1. reaction cyclo[CH(CH(CH3)2)CH2CH2CH(CH3)CH2CH2]* → cyclo[C(CH(CH3)2)CH2CH2CH(CH3)CH2CH2]* + H* on Ru(10-15): harmonic transition-state theory on r2SCAN+rVV10//rev-vdW-DF2 (remark: the same calculation in rev-vdW-DF2 missed its lab check on barriers) log10 of the forward rate constant in s⁻¹ (200 °C) 6.7, log10 of the forward rate constant in s⁻¹ (300 °C) 7.7, log10 of the forward rate constant in s⁻¹ (400 °C) 8.5, log10 of the backward rate constant in s⁻¹ (300 °C, per site at unit coverages) 4.5, log10 of the reaction probability per collision from the gas (300 °C) 0.0
2. reaction CH3NCH2* + O* → CH3NCH* + OH* on the Mo(111) surface: harmonic transition-state theory on rev-vdW-DF2 (remark: this method missed its lab check on barriers) log10 of the forward rate constant in s⁻¹ (200 °C, per site at unit coverages) 3.4, log10 of the forward rate constant in s⁻¹ (300 °C, per site at unit coverages) 5.1, log10 of the forward rate constant in s⁻¹ (400 °C, per site at unit coverages) 6.3, log10 of the backward rate constant in s⁻¹ (300 °C, per site at unit coverages) 8.2